| Compound | Symmetry | Functional | Average distance from the Mn site to its 6 nearest neighbors [angstrom] |
|---|---|---|---|
| FeMn2S4 | C2/m | GGA-PBEsol | 2.285 |